We ran transition-state theory on HSE06-D3(BJ)//r2SCAN+rVV10 on benzoic acid adsorbed on amorphous HfO2 with 6.7×10¹⁴ OH/cm² (1.19 nm² cell, gas at 10 Pa) (remark: not checked against measurements; one patch of a glass that a learned potential made) and found that its log10(θ) at adsorption-desorption equilibrium for the intact molecule, 250 °C, reactions ignored is 0.0.